Calculated properties

With HSE06, we obtain for a regular As-As bond with an added H atom near the Al2O3/As-terminated In0.5Ga0.5As(001) interface (in In0.5Ga0.5As, 1.2 Å from the lower As-terminated In0.5Ga0.5As(001)/Al2O3 interface (no. 2)) (remark: one site in one model; shallow levels aren't counted; the passivant doesn't stay bonded at the defect) a stable charge from the valence band maximum to the conduction band minimum of In0.5Ga0.5As of 1 e. With r²SCAN, we obtain for Mn at the coincidence interface of Mo(110) with N-terminated WC-type TaN(0001) (one solute atom per 1.05 nm², matched at 15:14 surface cells, rotated by 0.4°, TaN strained by 1.4% and -0.7%) (remark: not checked against measurements; an idealized interface, with no sites tried inside the TaN) a minimum segregation energy over all sites, relative to a substitutional site in bulk Mo (negative if bound) of -0.34 eV. With r²SCAN on r²SCAN+rVV10 geometries, we obtain for a C atom (in CO; bonded to O, and to W of the surface) of the adsorbed product of the step W(CO)5* → W(CO)4* + CO* (earlier: W(CO)6 dissociates at its bond to CO) on clean (110) surface of tungsten (adsorption density 0.88 nm⁻²) (remark: the product may have lower forms) a ground-state QTAIM charge of C of 0.71 e, a QTAIM charge of C in the presence of the core hole, including the hole's charge of 0.05 e and an extra electrons in the adsorbate's Bader volumes with the core hole relative to the ground state (overestimate of charge transfer) of 1.10. With HSE06-D3(BJ)//r²SCAN+rVV10, we obtain for the reaction O-SiH2(SiH3)* + H2O → O-SiH2(OH)* + SiH4 (co-reactant's ligand exchange; following O-H* + Si3H8 → O-SiH2(SiH3)* + SiH4; the grafted Si is bonded to one O of the surface) on α-cristobalite SiO2(101) surface with 4.9 single silanol groups/nm² (1.63 nm² surface cell) (remark: r2SCAN+rVV10 missed its lab check on barriers) an Ea (from the adsorbed state) of 1.56 eV, an energy of the transition state with respect to the infinitely separated reactants of 0.84 eV and a backward activation energy from the adsorbed product complex of 2.39 eV. Calculations on the fifth transition state in the aqueous cleavage of the Si-O bond of Si(OH)F2-OSi(OH)3 (a cluster model of SiO2) by H2F3⁻ (3 further explicit waters, etchant at 1 mol/L, associative path; at this point: Si-O breaks and H transfer) with B3LYP-D4/C-PCM yield a Si–O(leaving group) distance of 2.986 angstrom and an imaginary frequency (absolute value) of 74 cm-1. With r²SCAN+rVV10//rev-vdW-DF2, we obtain for Cu(dmap)2 adsorbed on Al-terminated θ-CuAl2(001) precovered with 2.7 CH3CH(CH2)CH3 per nm² (1.83 nm² cell, dmap: 1-dimethylamino-2-propoxide) (remark: the same calculation in rev-vdW-DF2 missed its lab check on clean surfaces; the surface itself rearranges; the layer rearranges into a higher form than its reference, and a lower one may exist; the search may have missed a lower arrangement of the layer) an adsorption energy ΔE_ads (exothermic negative) of -4.70 eV. Calculations on an O atom (bonded to 3 In and 1 Zn at 2.00 to 2.27 Å) in amorphous In-Ga-Zn oxide (In:Ga:Zn = 5:1:3) (defect-free, quenched sample 6) with HSE06 on r²SCAN geometries (remark: such values missed their lab check; a learned potential made the glass) yield a ¹⁷O QCC (C_Q) of -2.21 MHz. Calculations on the reaction Al(iPr-amd)(C2H5)* → Al(iPr-amd)* + C2H5* on Al-terminated Ni2Al3(10-11) (iPr-amd: N,N'-diisopropylacetamidinate) with optB88-vdW//rev-vdW-DF2 (remark: the same calculation in rev-vdW-DF2 missed its lab check; the barrier may be far too high, as the top wasn't joined to the reactant; no saddle, as the path falls straight to the products) yield an E_max(proposed path) − E(adsorbed reactant) of 1.02 eV. With rev-vdW-DF2, we obtain for SiH(CH3)3(ads) on Ir(111) at a preadsorbed hfac coverage of 1.9 nm⁻² (1.61 nm² cell, hfac: hexafluoroacetylacetonate) (remark: this method missed its lab check on clean surfaces) an adsorption energy ΔE_ads (exothermic negative) of -0.59 eV. Calculations on polar orthorhombic (Pca21) ZrO2 (epitaxially strained to the (011) plane of the polar phase at +1% biaxial strain, in its own lowest-energy orientation) with r²SCAN+rVV10 (remark: not checked against measurements) yield a shortest lattice parameter of the pseudocubic cell of 5.062 angstrom, a pseudocubic lattice parameter bpc, with apc ≤ bpc ≤ cpc of 5.091 angstrom and a longest pseudocubic axis of 5.323 angstrom. Calculations on the gas-phase reaction Mo(CO)5(tetrahydrofuran) + e⁻ → Mo(CO)5⁻ + tetrahydrofuran⁺ + e⁻ (thf: tetrahydrofuran) with B2GP-PLYP-D3(BJ)//ωB97X-D3(BJ) (remark: not checked against measurements) yield an Eth (thermochemical, 0 K) of 8.62 eV. With r²SCAN+rVV10, we obtain for the reaction Cl(g) → Cl(surface) on clean Co(0001) surface after uptake of 19.0 Cl atoms/nm² (surface unit cell of 0.63 nm²) (remark: this method missed its lab check; a lower structure may exist; a rebuilt layer, which a real surface needn't reach) a cumulative average reaction energy up to this coverage, starting from zero of -3.09 eV. Calculations on Li on Bi's site in rhombohedral Bi2Se3 (space group R-3m) with DD-RSH-CAM + a hydrogenic model with r²SCAN's band mass (remark: spin-orbit coupling matters here, and is left out; this method missed its lab check) yield a charge-state transition level (0/-1) referenced to the VBM of 0.00 eV, a charge-state transition level (0/-1) under the CBM of 0.75 eV, a charge-state transition level (-1/-2) referenced to the VBM of 0.00 eV and a charge-state transition level (-1/-2) under the CBM of 0.75 eV. Calculations on interstitial H in amorphous In-Ga oxide (In:Ga = 1:2) (180-atom sample no. 8) with HSE06 + transition-state theory with r²SCAN prefactors (remark: a learned potential made the glass; the activation energy is too high, to judge by measurements) yield a log D (base 10, D in cm²/s) for the +1 charge state at 100 °C of -22.0, a log D (base 10, D in cm²/s) for the +1 charge state at 200 °C of -17.5, a log D (base 10, D in cm²/s) for the +1 charge state at 300 °C of -14.6 and a log D (base 10, D in cm²/s) for the +1 charge state at 400 °C of -12.6. Calculations on the acid (H3O⁺) hydrolysis of the Ge–O bond of the Ge silicate cluster model GeF3–OSi(OH)3 in water (1 M etchant, 3 more waters treated explicitly, associative channel) with ωB97M-V/SMD//B3LYP-D4 (remark: this method missed its lab check) yield a G(TS4) − G(separated reactants), Ge-O breaks, 2 H transfers, 25 °C of 27.5 kJ/mol and a Gibbs free energy of the product complex relative to the separated reactants at 25 °C of -6.1 kJ/mol. Calculations on the point defect He_i in Al1 C1 Ti2 (space group P6_3/mmc, no. 194) (lowest-energy site, He coordinated by 2 Ti and 3 Al, relative to He gas) with r²SCAN+rVV10 on rescaled r²SCAN geometries (remark: not checked against measurements) yield a dissolution energy neglecting zero-point vibrations of 2.45 eV and a ΔE_sol (with r2SCAN ZPE correction) of 2.52 eV. With r²SCAN+rVV10, we obtain for a single Mn adatom on Mg(0001) a d_min(adatom–Mg) at the saddle point of the lowest-energy hopping path of 2.84 angstrom, a zTS − z_top(clean) for the lowest-barrier hop of 2.03 angstrom and an adatom spin moment magnitude (Hirshfeld) at the lowest-barrier hopping saddle point of 4.97 Bohr magnetons. With r²SCAN+rVV10, we obtain for a cluster of 2 Zn atoms on a 4H-SiC(0001) surface whose top-layer Si atoms are each terminated by a single H (most favorable lying-down configuration) a smallest Zn-Zn separation within the cluster of 2.86 angstrom, a shortest interatomic distance to H in the surface of 3.01 angstrom, a Σq_Bader over the cluster atoms of 0.04 e, a Σm_Hirshfeld over the cluster atoms (spin only) of 0.0 Bohr magnetons and a metal–support adhesion energy of the whole cluster, with the free cluster held in its adsorbed shape (positive if bound) of 0.24 eV. Calculations on an ordered monolayer of the carboxylic acid C12H25NO2 (R-COOH → RCOO* + ½ H2, R = 11-aminoundecyl) on bare TiN(100) (3.74 molecules per nm², 1 per cell) with r²SCAN+rVV10 on rev-vdW-DF2 geometries (remark: this kind of calculation missed its lab check; such changes were mostly too negative) yield a work function shift ΔΦ on coating of -0.22 eV. With PBEsol on r²SCAN geometries, we obtain for N on O's site (2.1 Å into the amorphous HfO2 from the electrode's outer plane; nearest its centre are N at 0.0 Å, Ta at 1.8 Å and Hf at 2.1 Å) in a stack of amorphous HfO2 between TaN(001) electrodes with 4.8 more O per nm² (remark: atoms' shifts narrowly missed their lab check; one small model of the interface; the stack has a lower, rebuilt form; includes a wider rearrangement of the stack) an initial-state O 1s BE with the defect minus that without it, for one atom 3.3 Å from the defect center of 0.06 eV, an initial-state O 1s BE with the defect minus that without it, for one atom 3.4 Å from the defect center of -0.08 eV, an initial-state Ta 4f BE with the defect minus that without it, for one atom 3.5 Å from the defect center of 0.10 eV and an initial-state O 1s BE with the defect minus that without it, for one atom 3.6 Å from the defect center of -0.13 eV. Calculations on the reaction Rh(C2H4)2(acac)* + O* → Rh(C2H4)2* + CH3C(O)2CHC(CH3)O* on Rh(211) precovered with 7.9 O per nm² (1.78 nm² cell, acac: acetylacetonate) with harmonic transition-state theory on r²SCAN+rVV10//rev-vdW-DF2 (remark: the same calculation in rev-vdW-DF2 missed its lab check on clean surfaces' barriers; the surface itself rearranges; the layer rearranges into a higher form than its reference, and a lower one may exist; the barrier may be too high, as the path starts above the reactants' lowest state; only an estimate, as no saddle converged; the slab's lower magnetic state isn't used; may be too fast, as any rise to the separated fragments isn't counted) yield a log10 of the forward reaction rate per site in s⁻¹ at unit coverages and 200 °C of -15.1, a log10 of the forward reaction rate per site in s⁻¹ at unit coverages and 300 °C of -10.2 and a log10 of the forward reaction rate per site in s⁻¹ at unit coverages and 400 °C of -6.8. With GGA-PBEsol, we obtain for lateral W transport along the coincidence interface of the (111) face of Ir with the Si-terminated (111) face of 3C-SiC (periodic interface cell with 4:3 surface cells, 30° between the lattices, SiC strain 1.9% × 1.9%) (remark: the same calculation in r2SCAN missed its lab check; an idealized interface) a Q along [-101] (formation + migration) of 4.72 eV, a Q along [1-21] (formation + migration) of 4.72 eV, a minimum activation energy over directions, referenced to bulk diffusion of -0.44 eV and a segregation-corrected activation energy difference, Qgb + E_seg − Q_bulk (easiest direction) of -0.51 eV. Calculations on ZnSe (space group F-43m) doped with 3.4×10²⁰ cm⁻³ In occupying 1.56% of the Zn sublattice (periodic neutral impurities, r2SCAN lattice of the undoped host, spin-orbit coupling neglected) with r²SCAN (remark: the same calculation in HSE06 missed its lab check) yield a calculated ΔEg on doping (host-like band edges) of -0.067 eV. Calculations on an ordered monolayer of the phosphonic acid C6H7O3P (R-PO(OH)2 → RPO3H* + H*, R = phenyl, H* on a surface anion) on pristine AlN(10-10) (coverage 2.59 molecules nm⁻², 2 per surface cell) with optB88-vdW on rev-vdW-DF2 geometries (remark: not checked against measurements; protons moved, so the layer isn't quite the equation's product) yield a reaction energy per molecule relative to the uncoated surface and gas-phase molecules (negative = favorable) of -6.91 eV. With HSE06 (relaxed in HSE06), we obtain for one Cl atom replacing one O atom in amorphous In-Ga oxide (In:Ga atomic ratio 2:1) (in place of an O atom that had two Ga neighbors at 1.86 and 1.94 Å and one In neighbor at 2.26 Å) (remark: a learned potential made the glass; not checked against measurements; one site in one model; includes a lasting rearrangement of the glass) a Fermi level, counted upwards from the conduction band minimum, at which the ion takes two electrons and parts into a neutral O vacancy and a distant ion (charge +1) of 1.17 eV. With HISS, we obtain for Mn on Ti's site in rutile TiO2 (space group P42/mnm) (net spin 4 μB at charge +1 and 3 μB at charge 0) (remark: the same atoms are lower as another defect; depends on the cell's size; from an extrapolated curve; such barriers missed their lab check, and real ones can be far lower) an activation barrier for capture of an electron at charge +1, Marcus model of 0.73 eV. With rev-vdW-DF2//r²SCAN+rVV10, we obtain for the etch step *Cu + *OH + HCl(g) → *Cu-Cl + H2O(g) (HCl turning OH into H2O; once the site has reacted with 1 HCl) on pristine Cu2O(111) (1.24 nm² supercell) (remark: not checked against measurements; a barrierless path may exist; a higher saddle may lie on the way; other bonds change too; the saddle covers only a later part of the step; the surface is metastable, as it has a lower form) an energy barrier from the adsorbed reactants to the transition state of 0.00 eV, an ETS (relative to separated reactants) of -0.41 eV and an overall energy barrier (largest increase from any state to a subsequent one, including desorption) of 0.28 eV. Calculations on one Ne atom on free-standing monolayer 1H-MoS2 with two neighbouring S vacancies in the upper face with transition-state theory on r²SCAN+rVV10 (remark: not checked against measurements; bonds of the sheet break open; new bonds form within the sheet; rough, by a factor of ten or more; no tunnelling) yield a decadic logarithm of the sheet penetration rate (s⁻¹ per opening, from free gas at 1 bar, 25 °C) of -118.0, a log10(prefactor/s⁻¹) for single-pore barrier crossing from the gas (p = 1 bar, T = 25 °C) of 5.7, a decadic logarithm of the sheet penetration rate (s⁻¹ per opening, from free gas at 1 bar, 400 °C) of -48.8 and a log10(prefactor/s⁻¹) for single-pore barrier crossing from the gas (p = 1 bar, T = 400 °C) of 6.0. Calculations on an O atom (neighbours Ga at 1.84 Å (which has 4 O), Ga at 1.94 Å (4 O), Zn at 2.08 Å (4 O); 2.67 Å from the defect) at an O vacancy holding two H (charge +1; as H2; the missing O was bonded to 2 Ga and 2 Zn; nearest metals Ga at 2.2 Å, Ga at 2.3 Å, Zn at 2.3 Å, Zn at 2.4 Å and Zn at 3.4 Å) in a-GaZnO (Ga:Zn = 2:1) with LAK on r²SCAN geometries (remark: a learned potential made the glass; this form is never the stable one in HSE06) yield a s-projected atomic spin population (PAW sphere) of 0.007 electrons and a p-orbital spin population in the atom's PAW sphere of 0.043 electrons. With r²SCAN, we obtain for one extra Cr atom in Ni2 Si1 (space group Pnma, no. 62) (occupying a Ni site after displacing its Ni atom) a Bader charge on Cr of 0.85 e, a local magnetic moment on Cr of 2.90 Bohr magnetons, an Ω_rel of 22.2 Å³, a nearest Cr–Si separation of 2.46 angstrom and a nearest Cr–Ni separation of 2.59 angstrom. Calculations on Zn migration by the vacancy mechanism in Pt (space group Fm-3m) (path: the lowest for long-range travel, on Pt's site, paired with a vacancy of Pt) with GGA-PBEsol yield an E_mig of 1.41 eV. With HSE06, we obtain for substitutional Ga on the Si site near the interface of SiO2 on the polar faces of Al0.25Ga0.75N (6.0 Å into the a-SiO2 layer from interface 1 with the (0001) metal face of Al0.25Ga0.75N, bonded to 4 O) (remark: one site in one model) a total spin moment in charge state +1 of 0.00 Bohr magnetons, a distance from the Ga atom to its nearest bonded neighbor, O, in the +1 charge state of 1.734 angstrom and a Q(Ga) from IAO analysis, charge state +1 of 1.31 e.